{"formula": "D019 WCo3", "case": "Bi-on-Co substitution (BiCo), 1 in 18", "xc": "r²SCAN+rVV10", "DOS within ~0.4 eV of E_F [states/eV per atom]": 0.672, "spin polarization P close to the Fermi level [%]": 9.02, "total spin magnetic moment of the cell [μ_B]": 10.02, "max. atomic spin moment m_s [μ_B]": 1.091}